First-principles data

* SrCa3Sb4N4 (Cm): r2SCAN meta-GGA volume 22 Å3/atom
* CaIr2SiGe (I4mm): HISS volume 17 Å3/atom
* Cs2AgGaF6 (Fm-3m): GGA-PBEsol Γ-point frequency of the computational cell's topmost phonon branch 495.7 cm^-1
* Nb3Mn2Pd (P4/mmm): GGA-PBEsol density of electronic states g(E) within roughly 0.2 eV on either side of the Fermi level 0.574 states/eV per atom, Hill-averaged shear modulus GH 80.51 GPa, isotropic Young's modulus in the Voigt–Reuss–Hill (VRH) scheme 215.2 GPa, C11 386.2 GPa, C12 118.8 GPa, C13 154.6 GPa
* TaAlB (Cmcm), constrained to the MoAlB lattice: HSE06 hybrid DFT theoretical band gap Eg 0.0 eV
* ordered Rb0.8K0.2H (R-3m): SCAN+rVV10 theoretical band gap Eg 3.3 eV
* NbC (Amm2): r2SCAN meta-GGA density of electronic states g(E) within roughly 0.4 eV on either side of the Fermi level 0.721 states/eV per atom, Γ-point frequency of the computational cell's topmost phonon branch 545.6 cm^-1
* Ti2Zn3Ga (Pmm2): MACE-MPA-0 (machine-learned potential) volume 15 Å3/atom
* Ti2Ga3N5 (Imm2): rev-vdW-DF2 density of electronic states g(E) within roughly 0.2 eV on either side of the Fermi level 0.354 states/eV per atom
* Cd3In2GaP3Se3 (Cm): DD-r2SCANH theoretical band gap Eg 1.6 eV
* Ti3Si (Pm-3n), constrained to the V3Si lattice: DFT-LDA theoretical band gap Eg 0.0 eV
* FeIr2Cd3 (P4/mmm), constrained to the FeIr2Al3 lattice: BEEF-vdW net spin moment 0.4 Bohr magnetons per atom